Task: estimate the r2SCAN result for Sn7Ge6Si (space group R3m, no. 160).
Answer: lattice parameter a 4.322 Å, unit cell dimension c 74.28 Å, density 5.367 g/cm³ and mean nearest-neighbour distance 2.575 Å

Task: estimate the r2SCAN result for Pb2STe (space group R3m, no. 160) ((0001) in-plane biaxial strain of +1%).
Answer: lattice parameter a 4.467 Å, unit cell dimension c 85.58 Å, density 7.736 g/cm³, mean nearest-neighbour distance 3.098 Å, shortest Te nearest-neighbour distance 3.237 Å and longest Te bond length in the first coordination shell 3.246 Å

Task: estimate the r2SCAN result for Ta5Mn4Ir (space group P4/mmm) (+2.4% uniaxial strain along [110]).
Answer: lattice parameter a 3.075 Å, unit cell dimension c 15.47 Å, density 14.95 g/cm³, mean nearest-neighbour distance 2.624 Å, shortest Ir nearest-neighbour distance 2.750 Å and longest Ir bond length in the first coordination shell 3.169 Å

Q: What does r2SCAN give for YbPd2 (space group Fd-3m, no. 227) (remark: doubtful: two programs disagree under PBEsol)?
A: The lattice parameter a is 7.569 Å and the mean nearest-neighbour distance is 2.830 Å.